r²SCAN molecular dynamics predicts that the N PKA in aluminium nitride (AlN) (P6₃mc) (WZ, 4 bonds to Al, 192-atom cell, 0 K, knock-on ≈3° off [11-20], 38° from head-on with a bonded atom, impact parameter b = 0.2 Å to N 3.1 Å ahead, E_PKA = 20.6 eV, single run) has a kinetic energy of the struck atom (at 292.53 fs) of 0.05 eV.
r²SCAN on HSE06 geometries gives Mo on Hf's site in monoclinic HfO2 (P21/c) (charge -3, spin 1/2, about C1 symmetry, nucleus: Mo with 5 O at 2.04 to 2.27 Å and 1 Hf at 2.74 Å, part of the defect and with the most spin) (remark: not checked against measurements; this charge is never the stable one) a quadrupole coupling eQVzz/h of ⁹⁵Mo of -4.00 MHz.